First-principles data

| compound | symmetry | case | theory | remark | result |
|---|---|---|---|---|---|
| amorphous SiO₂ with 4.1×10¹⁴ OH/cm² | - | reaction [C2H5O]* + MoCl5 → Cl* + [C2H5O]MoCl4 at a full inhibitor layer of ethanol (bound by EtOH + OH* → C2H5O* + H2O; 3.4 per nm²), supercell area of 1.45 nm² | optB88-vdW//r2SCAN+rVV10 | not checked against measurements; one patch of a glass that a learned potential made; the slab has a lower form | energy of the transition state with respect to the separated reactants 0.21 eV; reaction barrier from the adsorbed state 1.06 eV; reaction energy from the separated reactants to the adsorbed products -0.94 eV; reaction energy including product desorption, relative to the separated reactants 0.09 eV |
| MnP-type NiSi | Pnma | point defect V(Si) | GGA-PBEsol | not checked against measurements | formation energy change ΔE_form for a -1.5% hydrostatic change in cell volume -81 meV; formation energy change ΔE_form for a +1.5% hydrostatic change in cell volume 69 meV; E_f(ε) − E_f(0) for biaxial strain ε = -2% in the (001) plane -374 meV; E_f(ε) − E_f(0) for biaxial strain ε = +2% in the (001) plane 173 meV; formation energy relative to the unstrained crystal at -1% strain under [100] uniaxial stress -5 meV; formation energy relative to the unstrained crystal at +1% strain under [100] uniaxial stress -6 meV |
| the gas-phase dissociative electron attachment e⁻ + BCl(OMe) → BCl + OCH3⁻ | - | - | r2SCAN-D4//ωB97X-D3(BJ) | not checked against measurements | thermochemical threshold at 0 K 2.93 eV |
| NaCl | Fm3̄m | (100) cleavage, cleaved between atomic layers 2.80 Å apart, each surface terminated by both Na and Cl | PBEsol on rescaled r2SCAN geometries | not checked against measurements | relaxed cleavage energy (sum over both faces, 1×1 cell) 0.343 J m⁻²; rigid decohesion energy (sum over both surfaces, no relaxation) 0.358 J m⁻²; peak cohesive stress in unrelaxed cleavage, approximated by the stress at r2SCAN's peak-stress opening 2.87 GPa |
| B1 LaS | - | cell and coordinates from the r²SCAN meta-GGA | r2SCAN + SOC | without dispersion, so weakly bound layers or chains may lie too far apart | average carrier speed at the Fermi level 7.87 ×10⁵ m/s |
| gaseous ZrCl3(NEtMe) | - | name: trichloro(ethylmethylamido)zirconium | r2SCAN-D4//ωB97X-D3(BJ) | not checked against measurements | IP_vert 8.81 eV; adiabatic ionization energy (AIE) 8.23 eV; vertical electron affinity (VEA) 0.38 eV; adiabatic electron affinity 1.00 eV; negative-ion vertical detachment energy 1.48 eV |
| one Au atom on substrate-free monolayer 1H-WSe₂ with one vacant W site | - | landing site when arriving from above | r2SCAN+rVV10 | - | net Bader charge of Au -0.03 e; m_Hirshfeld(Au) 0.02 Bohr magnetons; net spin magnetization 1 Bohr magnetons; minimum Au–Se distance 2.50 Å; minimum Au–W distance 2.98 Å |
| isolated neutral Li–C diatomic system | - | lowest unrestricted SCF solution located | scalar-relativistic r2SCAN | - | 2M_S at R = 0.6 Å 1; 2M_S at R = 0.7 Å 1; 2M_S at R = 0.8 Å 1; 2M_S at R = 0.9 Å 1; 2M_S at R = 1 Å 1; 2M_S at R = 1.1 Å 1 |